{"compound": "O interstitial near the amorphous Al₂O₃/amorphous SiO₂ interface", "system": "depth of 2.0 Å in amorphous Al₂O₃ from interface 1, 3 Al neighbor(s) in charge state +2, 4 Al neighbor(s) in charge state -2", "method": "HSE06", "remark": "one site in one model", "total spin magnetization in charge state -2 [Bohr magnetons]": 0.00, "nearest-neighbour distance of the O atom (O–Al), q = -2 [Å]": 1.780, "intrinsic atomic orbital (IAO) partial charge of O in charge state -2 [e]": -0.88}
{"compound": "orthorhombic ZrSi₂", "space_group": "Cmcm", "system": "tantalum in an interstitial position (Taᵢ)", "method": "PBEsol on r²SCAN geometries", "remark": "not checked against measurements", "E_sol(Ta) vs. bulk Ta [eV]": 2.96}
{"compound": "amorphous gallium-zinc oxide (2:1 Ga:Zn)", "system": "O atom (bonded to 2 Ga and 1 Zn; 3.20 Å from the defect) at an O vacancy with one H 2.0 Å away (charge -1; as H on metal; the missing O was bonded to 2 Ga and 2 Zn; the metals nearest to the vacant site are Ga at 1.5 Å, Zn at 1.6 Å, Ga at 2.0 Å, Zn at 2.7 Å and Zn at 2.8 Å)", "method": "LAK on r²SCAN geometries", "remark": "such values missed their lab check; a learned potential made the glass; metals trap two of the electrons", "¹⁷O quadrupole coupling constant (C_Q) [MHz]": 5.03}
{"compound": "interstitial O in amorphous In-Ga-O with an In/Ga atomic ratio of 3/1", "system": "where the defect of charge 0 is a peroxide species, first O coordinated to Ga at 2.07 Å and In at 2.25 and 2.61 Å, second to In at 2.05 and 2.19 Å", "method": "DD-PBE0", "remark": "a learned potential made the glass; not checked against measurements, and a related check on crystals missed; a single hole may be bound too weakly; one site in one model; includes a lasting rearrangement of the glass; a lower form of another sort isn't counted", "E_c − ε(−2/−1) [eV]": 1.14, "ε(−2/−1) − E_v [eV]": 1.87}
{"compound": "a free-standing (010) film of 9 cation layers cut from β (C2/m) Ga2O3", "system": "indexed on a 12.2 × 3.0 × 5.8 Å cell, bare", "method": "one-shot HSE06 on r²SCAN+rVV10 orbitals and geometries", "remark": "not checked against measurements; the k-mesh can miss a band edge", "bulk-referenced electron affinity (average of the two surfaces) [eV]": 5.14}
{"compound": "short-circuited ZrN(111)/ZnO(0001)/ZrN(111) capacitor with a wurtzite film and N-terminated electrodes", "system": "MFM stack with abrupt interfaces, single-domain FE of 8 cation layers, rock-salt-phase ZrN strained to the FE lattice", "method": "r²SCAN+rVV10", "remark": "not checked against measurements; carriers spilled into the film in r2SCAN+rVV10, so barriers and fields reflect a pinned band edge, not the interface", "through-thickness electric field in the film (positive along P, negative against it) [MV/cm]": -8.0}
{"compound": "pristine (110) surface of rutile TiO₂", "system": "ordered monolayer of the carboxylic acid C5H10O2 (R-COOH → RCOO* + H*, R = butyl, H* on a surface anion), molecules packed at 5.23 per nm², 2 to a cell", "method": "rev-vdW-DF2", "remark": "sensitive to the slab's thickness; not every molecule is bonded to the surface; protons moved, so the layer isn't quite the equation's product", "tail gauche bond count [per cell]": 0, "mean count of surface attachment bonds [per molecule]": 1, "mean molecule–substrate oxygen–titanium bond distance [Å]": 2.06}
{"compound": "rutile GeO₂", "space_group": "P4₂/mnm", "system": "germanium-site ruthenium (Ru_Ge), total spin moment of 2 μB in the 0 charge state and 1 μB in the -1 charge state", "method": "r2SCAN", "remark": "this method missed its lab check", "ε(−1/0) − E_v [eV]": 2.27, "E_c − ε(−1/0) [eV]": 0.23}